Computed values

gas-phase reaction Zr2I8 → 2 ZrI4 | ωB97M-V//PBE0-D3(BJ) (remark: not checked against measurements) | dissociation enthalpy ΔH_diss at 298 K 37.3 kJ/mol
gas-phase reaction [InCl2(OMe)]2 → 2 InCl2(OMe) | CCSD(T)//PBE0-D3(BJ) (remark: not checked against measurements) | ΔH_diss(298 K) 242.9 kJ/mol
gas-phase reaction [In(NEtMe)]2 → 2 In(NEtMe) | ωB97M-V//PBE0-D3(BJ) (remark: not checked against measurements) | ΔH_diss(298 K) 117.8 kJ/mol | reaction Gibbs energy, Δ_rG, at T = 298 K and p = 1 bar 61 kJ/mol | reaction Gibbs energy, Δ_rG, at T = 500 K and p = 1 bar 20 kJ/mol | reaction Gibbs energy, Δ_rG, at T = 700 K and p = 1 bar -20 kJ/mol
gas-phase reaction Mo2I8 → 2 MoI4 | ωB97M-V//PBE0-D3(BJ) (remark: not checked against measurements; a ground state's spin is unsure) | dissociation enthalpy ΔH_diss at 298 K 50.6 kJ/mol